Simulation summary

compound & symmetry & system & functional & result & observed \\
\hline
Ca2Zn2GeSn & P-6m2 & - & DFT-PBEsol & density of states within about 0.2 eV of the Fermi level 0.189 states/eV per atom; shear modulus (Hill average) 34.52 GPa; Young's modulus (Hill average) 83.28 GPa; elastic constant C11 132.4 GPa; elastic constant C12 37.64 GPa; elastic constant C13 32.14 GPa & - \\
TiTaGe & P4/nmm & constrained to the HfTaGe lattice & DFT-r2SCAN & density of states within about 0.2 eV of the Fermi level 0.549 states/eV per atom & - \\
NdPd2Sn2 & I4/mmm & on the lattice of NdPd2Ge2 & mBEEF & density of states within about 0.2 eV of the Fermi level 1.370 states/eV per atom; spin polarisation near the Fermi level 58.72 %; largest spin moment on one atom 3.123 μB & - \\
hexagonal close-packed Ni & - & biaxially strained by -1% in the (10$\bar{1}$0) plane & LDA (VWN) & density of states within about 0.2 eV of the Fermi level 1.998 states/eV per atom; mean Fermi velocity 1.949 10⁵ m/s; spin polarisation near the Fermi level -82.59 %; largest spin moment on one atom 0.616 μB & unstrained Ni (fcc, Fm-3m): ordered moment = 0.6 μB (for Ni, 0 K, neutron diffraction) \\